Computed values

* 2×1-reconstructed clean Ge(001) surface at +1.5% biaxial in-plane strain, reaction GeH4(g) → GeH3* + H* (dissociative adsorption) at the two atoms of one dimer (bare Ge and bare Ge), 2.64 nm² supercell: transition-state theory on rev-vdW-DF2//r2SCAN+rVV10 (remark: r2SCAN+rVV10 missed its lab check on barriers) log10 of the reaction rate per free site in s⁻¹ from the gas at 1 Torr and 300 °C -0.1, log10 of the reaction rate per free site in s⁻¹ from the gas at 1 Torr and 400 °C 0.4, log10 of the reaction rate per free site in s⁻¹ from the gas at 1 Torr and 500 °C 0.7, log10[k(300 °C)/s⁻¹], starting from the adsorbed state 7.0, log10[k(400 °C)/s⁻¹], starting from the adsorbed state 7.8, log10[k(500 °C)/s⁻¹], starting from the adsorbed state 8.4
* dissociative electron attachment to gas-phase NH₂I giving NHI⁻ (a weakly bound complex of fragments) + H: CCSD(T)//ωB97X-D3(BJ) (remark: not checked against measurements; a ground state's spin is unsure) 0 K thermochemical limit for the reaction 2.41 eV
* oxygen vacancy in amorphous In–Ga–O (In:Ga = 1:1), simulation cell of 180 atoms, sample ID 5: DD-PBE0 (remark: a learned potential made the glass; not checked against measurements) minimax barrier for long-range diffusion starting at the lowest-energy site, charge state +2 0.89 eV
* hydroxylated wz-ZnO(0001) with 5.6 bridging OH per nm², reaction O-H* + GaEt3 → O-GaEt2* + C2H6 (first ligand exchange), 1.08 nm² supercell: rev-vdW-DF2//r2SCAN+rVV10 (remark: r2SCAN+rVV10 missed its lab check on barriers; the polar slab has an unscreened field) activation energy referenced to an intermediate 0.96 eV, ΔE‡ measured from the infinitely separated reactants -0.81 eV, barrier for the back reaction of the adsorbed products 1.44 eV
* amorphous gallium zinc oxide with an atomic Ga:Zn ratio of 1:2, Ga atom (bonded to 4 O; 3.64 Å from the defect) at interstitial H (charge +1; as a hydroxyl; nearest metals Zn at 2.5 Å, Zn at 2.5 Å, Zn at 2.5 Å, Zn at 2.9 Å and Ga at 2.9 Å): r2SCAN (remark: not checked against measurements; a learned potential made the glass; without the cell's charged background, about 0.2 eV higher per unit of positive charge; with the core hole its sign may differ) Ga 1s binding energy shift in the initial-state approximation, relative to the Ga mean in the pristine film 0.55 eV, ΔEB(Ga 1s, initial state) with respect to the same site in the defect-free cell 0.14 eV
* dried a-SiO₂ with strained, exposed Si sites and 1.4 free OH/nm², reaction MoOCl4 → MoOCl2* + Cl* + Cl* (in which further bonds part too, opening one of the surface's Si-O bonds), surface cell area 1.45 nm²: optB88-vdW//r2SCAN+rVV10 (remark: r2SCAN+rVV10 missed its lab check on barriers; a lower path may exist; one patch of a glass that a learned potential made; the slab has a lower form) energy barrier with respect to the adsorbed state 0.01 eV, transition-state level, with the zero of energy at the separated reactants -0.87 eV
* 4H-SiC in P6₃mc, N_C-V_Si, 4H polytype, -3 charge state, Si site with 4 C neighbors at 1.88–1.89 Å and C site with 4 Si neighbors at 1.88–1.90 Å: r2SCAN (remark: such values missed their lab check) initial-state C 1s BE shift vs. pristine bulk (one atom at 2.6 Å from the defect center, lower-valued of 2 distinct environments there) -2.87 eV, initial-state C 1s core-level shift (CLS, binding-energy scale) from pristine bulk for one atom in the shell 2.6 Å from the defect center, higher in value of the shell's 2 site classes -2.70 eV, defect-induced change in the 1s binding energy of one carbon atom 2.7 Å from the center of the defect (initial-state model, relative to the perfect crystal) -2.85 eV, C 1s binding-energy shift from the defect-free crystal in the initial-state approximation (average of 2 atoms 3.6 Å from the defect center) -0.85 eV, C 1s binding-energy shift from the defect-free crystal in the initial-state approximation (average of 2 atoms 3.8 Å from the defect center) -0.95 eV
* free pair of neutral titanium and tin atoms, state: lowest found, ratio: interaction energy / unscreened nuclear repulsion energy: scalar-relativistic r2SCAN (remark: not checked against measurements; r2SCAN's free Ti atom has a configuration that isn't the lowest in CCSD(T)) screening function φ(1.6 Å) 0.00134, screening function φ(1.8 Å) 0.000582, screening function φ(2 Å) 0.000157, screening function φ(2.2 Å) -9.59e-05, screening function φ(2.4 Å) -0.000244
* amorphous hydrogenated silicon carbonitride (a-SiCN:H) containing 21 at.% hydrogen (Si₄₆N₃₂C₂₆H₂₈ model), reaction Si-N + HF → Si-F + H-N of one molecule with one Si-N bond, at one 1.79 Å bond picked as typical, with the attacked Si bonded to 3 N and 1 C, and the leaving N to 3 Si at angles of 116° and 120° to the bond, at the transition state: r2SCAN+rVV10 (remark: the glass is a bond-switching model; the attacked bond doesn't fully break; a higher saddle may lie on the way) atoms-in-molecules (AIM) charge on the Si undergoing attack 2.99 e, Bader charge on the leaving N atom -2.13 e, q_Bader(F of the molecule) -0.82 e, partial charge (Bader) on the transferred H 0.56 e
* Si2N2O in Cmc21, Bi on Si's site, charge +1, atom: O with 1 Si at 1.66 Å and 1 Bi at 1.99 Å, 2.0 Å from the defect: HSE06 ΔSCF on r2SCAN geometries (remark: such values missed their lab check) change in oxygen 1s binding energy from its perfect-crystal value 0.48 eV
* wurtzite Al0.67Sc0.33N with Ca on 6.25% of the cation sites and compensating vacancies on 2.08% of the N sites, stress-free, one quasi-random Al29Sc16Ca3N47 cell: LDA (remark: the same calculation in r2SCAN+rVV10 missed its lab check) kt^2 23.3 %
* Cl at the Σ9 (114)[11̄0] symmetric tilt boundary in body-centred cubic Mo, interstitially segregated, 4.75 solute atoms per square nanometre: LAK + Landauer transport (remark: the same calculation in r2SCAN missed its lab check on pure metals' clean boundaries; the solute changed the boundary's structure) excess specific resistance relative to the clean boundary 0.255 fΩ m², RA 1.21 fΩ m², average electron reflection coefficient 58.9 %, ballistic Landauer conductance per unit area 0.4867 ×10¹⁵ S/m²
* *AlF₃ → *AlF₂ + *F over W(110): harmonic transition-state theory on RPBE//rev-vdW-DF2 log10 k_fwd (s⁻¹) at 200 °C 6.1, log10 k_fwd (s⁻¹) at 300 °C 7.2, log10 k_fwd (s⁻¹) at 400 °C 8.0, log10 of the reverse rate constant in s⁻¹ at 300 °C, per site at unit coverages 10.7, log10 of the reactive sticking probability at 300 °C 0.0
* Ge–H bond scission by HF₂⁻(aq) in the GeH(GeH₃)F-H cluster model of germanium, 3 extra explicit H2O, [etchant] = 1 M, associative alternative to the lowest pathway found: r2SCAN-D4/SMD//B3LYP-D4 (remark: this method missed its lab check; rough, as a constrained structure stands in for a saddle; ωB97M-V's barriers for Ge and SiGe are far above those from measured etch rates) Δ‡G at 25 °C (greatest increase from the reactants or any preceding local minimum) 105.6 kJ/mol
* hydrogen-passivated (2×1) reconstruction of the silicon (001) surface, outside the reaction site, reaction Ge2H6(g) → Ge2H5* + H* (dissociative adsorption) at the two atoms of one dimer (bare Ge and bare Ge), 2.36 nm² supercell: r2SCAN+rVV10 length of the newly formed Ge-Ge bond in the product 2.43 Å, d(H-Ge) of the new bond, product 1.54 Å
* non-crystalline In–Ga–Zn oxide with [In]:[Ga]:[Zn] = 1:1:2, O atom (bonded to 2 Ga and 2 Zn; to 2 Ga and 1 Zn without the defect; 2.89 Å from the defect) at an O vacancy (charge +2; the missing O was bonded to 2 In and 2 Zn; nearest metals Zn at 1.7 Å, In at 2.6 Å, Ga at 3.0 Å, Zn at 3.1 Å and Zn at 3.2 Å): LAK on r2SCAN geometries (remark: such values missed their lab check; a learned potential made the glass; includes a lasting rearrangement of the glass) nuclear quadrupole coupling constant C_Q of ¹⁷O 3.21 MHz
* SiHF₂ on Si-terminated NbSi₂(101̄2): r2SCAN+rVV10//rev-vdW-DF2 (remark: the same calculation in rev-vdW-DF2 missed its lab check) energy of formation from HF(g), SiH₄(g) and H₂(g) -3.32 eV
* Si-N cleavage in SiH₃-NHSiH₃ (cluster model of H-rich nitride or polysilazane, etchant: HF₂⁻, solvent: water), 3 additional explicit H₂O, etchant at 1 mol L⁻¹, associative reaction path: r2SCAN-D4/SMD//B3LYP-D4 (remark: this method missed its lab check; ωB97M-V's Si-N barriers are far below those from measured etch rates) Δ‡G at 25 °C (greatest increase from the reactants or any preceding local minimum) 38.8 kJ/mol, log10 of the pseudo-first-order Eyring rate constant per bond in s⁻¹ at 25 °C and 1 mol/L etchant 6.0
* Zn and Ta co-doped wurtzite GaN (4.17% and 2.08% of cation sites, respectively), zero stress, one Ga₄₅Zn₂TaN₄₈ special quasirandom structure (SQS), single-domain: LDA (remark: not checked against measurements) elastic stiffness constant C11 354 GPa, elastic stiffness constant C12 138 GPa, elastic stiffness constant C13 103 GPa, elastic stiffness constant C33 389 GPa, elastic stiffness constant C44 92 GPa
* Si(100)-(2×1), with one NH2 and one H on each dimer, and every NH2 on the same side of the row, aniline adsorbed, 1.18 nm² cell: r2SCAN+rVV10 (remark: not checked against measurements) molecular adsorption energy (negative if bound) -0.65 eV
* W/1H-WSe₂ monolayer with one upper-face Se monovacancy (one W atom, no substrate), at the transition state for crossing the sheet: r2SCAN+rVV10 z coordinate relative to the sheet's mid-plane -2.53 Å, atoms-in-molecules (AIM) charge on W 0.65 e, W magnetic moment (Hirshfeld) 2.65 Bohr magnetons, spin moment of the whole cell (N↑ − N↓) 4 Bohr magnetons, closest W–Se distance 2.34 Å, shortest W-W distance 2.66 Å
* organosilicate glass (SiCOH) with CH2 as a quarter of its bridges (modelled as Si32C16O48H32), reaction Si-O + HCl → Si-Cl + H-O of one molecule with one Si-O bond, at one 1.63 Å bond picked for a low transition state, with the attacked Si bonded to 3 O and 1 C, and the leaving O to 2 Si at an angle of 130° to the bond, before the molecule comes: r2SCAN+rVV10 (remark: the glass is a bond-switching model) atoms-in-molecules (AIM) charge on the Si undergoing attack 3.15 e, Bader charge on the leaving O atom -1.63 e
* elementary step Al(C₂H₅)₃Cl* + TaCl₄* → Al(C₂H₅)₂Cl* + Ta(C₂H₅)Cl₄* on Al-terminated Al₃Ta(110): harmonic transition-state theory on r2SCAN+rVV10//rev-vdW-DF2 (remark: the same calculation in rev-vdW-DF2 missed its lab check on barriers; the program warned about an electronic state; the surface itself rearranges) common logarithm of the rate constant of the forward reaction in s⁻¹ per site, at 200 °C and unit coverages -7.9, common logarithm of the rate constant of the forward reaction in s⁻¹ per site, at 300 °C and unit coverages -4.6, common logarithm of the rate constant of the forward reaction in s⁻¹ per site, at 400 °C and unit coverages -2.2
* Al₂O₃ (amorphous, 7.2 surface F per nm²), surface Al atom (bonded to 2 F and 3 O, and to Cl of the adsorbate; 3.3 Å below the adsorbate-free surface's top heavy atom) beside intact adsorbed TiCl4, coverage 0.90 × 10¹⁴ cm⁻²: r2SCAN ΔSCF on r2SCAN+rVV10 geometries (remark: its lab check passed, but had no case like this; one small patch, and a learned potential made the glass; the surface is metastable, as it has a lower form; partly dissociated, with a bond stretched by over 18%; a bond of the surface opens) Al 2p3/2 binding energy shift relative to the substrate peak 0.49 eV, Al 2p3/2 BE shift from the substrate line (initial-state part only) 0.52 eV, final-state contribution to the Al 2p3/2 core-level shift relative to the substrate peak -0.03 eV
* tetragonal (P42/nmc) HfO2, clamped to the polar phase's (011) plane at +2% biaxial strain, in its own lowest orientation: r2SCAN+rVV10 (remark: this method missed its lab check; the tetragonal cell is distorted, and is tetragonal only on average) energy relative to the polar orthorhombic Pca2_1 film 72.8 meV per formula unit
* a-InGaZnO₄, In atom (bonded to 6 O; 3.13 Å from the defect) at an O vacancy holding two H (charge 0; as two H on metals; the missing O was bonded to 2 Ga and 1 Zn; nearest metals Ga at 1.7 Å, Ga at 1.9 Å, Zn at 2.0 Å, Zn at 3.8 Å and In at 3.9 Å): r2SCAN (remark: not checked against measurements; a learned potential made the glass; with the core hole its sign may differ) In 1s binding energy shift in the initial-state approximation, relative to the In mean in the pristine film -0.08 eV, ΔEB(In 1s, initial state) with respect to the same site in the defect-free cell 0.08 eV
* gaseous IrCl2⁺, quintet, cation of: iridium dichloride: ωB97X-D3(BJ) harmonic wave number ν̃ of vibration 1 of 4 in order of increasing energy 26 cm^-1, harmonic wave number ν̃ of vibration 2 of 4 in order of increasing energy 27 cm^-1, harmonic wave number ν̃ of vibration 3 of 4 in order of increasing energy 457 cm^-1, harmonic wave number ν̃ of vibration 4 of 4 in order of increasing energy 486 cm^-1
* third transition state in the aqueous cleavage of the Ge-H bond of Ge(SiH3)(OH)2-H (a cluster model of SiGe) by OH⁻, 3 further explicit waters, etchant at 1 mol/L, associative path; at this point: H transfer: ωB97M-V/SMD//B3LYP-D4 IAO-derived charge of the germanium center 1.29 e, IAO atomic charge on the departing H atom -0.42 e
* wurtzite AlN, point defect As_Al, q = +2, defect density 1×10²⁰ cm⁻³, without phonon-carrier scattering, orientational average: HSE06 (partly with r2SCAN force constants) + T-matrix and Boltzmann transport (remark: the same calculation in r2SCAN missed its lab check on dopants that give free carriers; the defect's scattering is probably a little low) κL (300 K, defect IFC perturbation only) 280 W/(m·K)
* BPSG with an atomic ratio B:P:Si = 3:2:14 (modeled as Si₂₈B₆P₄O₇₅), one CO molecule, at the bottleneck in one periodic cell, closest contact 2.43 Å between C of the gas and O of the glass, opening centred 1.85 Å from the nearest atom of the undisturbed structure: transition-state theory on r2SCAN+rVV10 (remark: not checked against measurements; the glass is a bond-switching model; what the saddle joins is unconfirmed; the top is approximate, as no saddle converged; uncertain by an order of magnitude or more; a real film may be far more permeable) log10 permeability coefficient (mol m⁻¹ s⁻¹ Pa⁻¹) for that cell at 25 °C, dilute gas -38.1, log10 permeability coefficient (mol m⁻¹ s⁻¹ Pa⁻¹) for that cell at 200 °C, dilute gas -29.9, log10 permeability coefficient (mol m⁻¹ s⁻¹ Pa⁻¹) for that cell at 400 °C, dilute gas -25.7, log10 permeability coefficient (mol m⁻¹ s⁻¹ Pa⁻¹) for that cell at 900 °C, dilute gas -21.3
* solid Pb(C9H10NS2)2 (C9H10NS2 has SMILES CN(Cc1ccccc1)C(=S)[S-]), molecular crystal, space group P2/c, Z = 2 in the primitive cell: r2SCAN+rVV10//rev-vdW-DF2 (remark: the same calculation in rev-vdW-DF2 missed its lab check on differences between like compounds) sublimation energy at 0 K without ZPE 216.8 kJ/mol, ΔH_sub(298 K) estimated as ΔE_static − 2RT 211.8 kJ/mol
* a-Si₃N₄ with 4.3 NH₂/nm² and 4.3 NH/nm², reaction C6H4N3* + H2 → benzotriazole + H* at a full inhibitor layer of benzotriazole (bound by benzotriazole + NH2* → C6H4N3* + NH3; 3.4 per nm²), lateral cell area 1.16 nm², under 10 Pa of gas: transition-state theory on r2SCAN+rVV10 (remark: this method missed its lab check on layers' densities and losses; its edge-sharing tetrahedra may be unusually reactive; one patch of a glass that a learned potential made; the slab has a lower form) Arrhenius activation energy of the reaction from the adsorbed state at 250 °C 2.35 eV, log10 A (s⁻¹), reaction from the adsorbed state, 250 °C 10.1, log10 of the rate constant from the adsorbed state in s⁻¹ at 250 °C -12.6, log10 of the rate constant of the reverse reaction in s⁻¹ at 250 °C -6.2, Arrhenius desorption energy E_des of the gaseous product, T = 250 °C 0.89 eV, log10 of the pre-exponential factor for product desorption in s⁻¹ at 250 °C 17.7